Simulation summary

Within r2SCAN+U, BaSr₂V₂O₈(011̄8) (#166) is found to have a surface energy of 0.75 J/m2.

Within PET-MAD, by classical dynamics, CoAl5 (I4/mcm) (temperature: 1600) is found to have a mean CLTE, 300 K to 1600 K (MD, universal potential) of 16.5 ppm/K.

The neutral point defect V_Bi in eulytite-type bismuth germanate was studied in DFT-r2SCAN, where its change in net magnetic moment per vacancy equals 1 μ_B.

ordered Hg₀.₂₅Zn₀.₇₅Te (#31) was studied in DFT-r2SCAN, where its magnetic moment equals 0.00 μB/atom.